Simulation summary

rev-vdW-DF2 run on BHCl adsorbed on the Cu(111) surface (remark: this method missed its lab check) finished: formation energy w.r.t. BH3(g) + HCl(g) + H2(g) = -1.45 eV
optB88-vdW//rev-vdW-DF2 run on AlH2Cp adsorbed on Al/Ni-terminated NiAl(110) (remark: the same calculation in rev-vdW-DF2 missed its lab check; some starts fell apart, so it may be short-lived) finished: formation energy (against AlH2Cp(g)) = -1.94 eV, formation energy E_f with respect to solid aluminum and gaseous CH4 and H2 = 4.46 eV
DFT-r2SCAN run on substitutional N on the O site in amorphous In-Ga-O (In:Ga = 1:5), on a threefold O site with Ga (1.85, 1.86 Å) and In (2.18 Å) neighbors in the defect-free host, Fermi energy at the conduction band edge, with respect to ½N2 and ½O2 (remark: a learned potential made the glass; not checked against measurements, and a related check on crystals missed; a single hole may be bound too weakly; one site in one model) finished: charged-state formation energy (q = 0) = 4.40 eV
HISS run on O at an interstitial site in amorphous In-Zn oxide (In:Zn = 1:2 at. ratio), at a site where it rests at charge 0 as a peroxide ion, with O bonded to Zn at 1.97 Å, Zn at 2.08 Å, and O bonded to In at 2.13 Å, In at 2.23 Å, Zn at 2.42 Å, Fermi level at the conduction band minimum, against ½O2 (remark: a learned potential made the glass; not checked against measurements, and a related check on crystals missed; one site in one model) finished: charged-state formation energy (q = 0) = 0.96 eV, charged-state formation energy (q = -2) = -0.54 eV
DFT-HSE06 run on self-trapped holes (peroxide, charge state +2) in amorphous Ga-Zn-O (Ga:Zn = 2:1), localized within a few Å of a VBM O site, initial d(O–Zn) = 1.86, 1.87, 1.90 Å, EF = E_CBM, vs. the pristine film (remark: a learned potential made the glass; not checked against measurements, and a related check on crystals missed; one site in one model) finished: charged-state formation energy (q = +2) = 4.78 eV
DD-PBE0 run on substitutional fluorine impurity (F_O) in amorphous In-Ga-Zn-O of composition In:Ga:Zn = 10:1:1, O site originally coordinated by Ga (1.86 Å) and three In (2.18, 2.24, 2.28 Å), EF at the CBM, referenced to ½F2 and ½O2 (remark: a learned potential made the glass; not checked against measurements; one site in one model) finished: charged-state formation energy (q = -1) = 0.28 eV
r2SCAN+rVV10//rev-vdW-DF2 run on CHCHC adsorbed on Si-terminated TiSi(210) (axes b < c < a) (remark: the same calculation in rev-vdW-DF2 missed its lab check) finished: formation energy relative to CH4(g) and H2(g) = 3.81 eV
rev-vdW-DF2 run on NH adsorbed on N-terminated ε-TaN(10-11) (remark: this method missed its lab check) finished: formation energy relative to NH3(g) and H2(g) = -1.63 eV